initially bare TaN(100) in its cubic phase, after O-for-N substitution of 2.6 N per nm² at 2 O per N (surface area of 0.77 nm² per cell) was studied in r²SCAN+rVV10 (remark: a rebuilt layer, which a real surface needn't reach; from a provisional projection; r2SCAN+rVV10's magnetism here may be an artefact; the starting surface has a lower form), where its mean O-Ta ICOHP for added oxygen bonded to 2 Ta equals -7.03 eV and its mean ICOBI per O–Ta bond, added O with 2 Ta neighbours equals 0.90.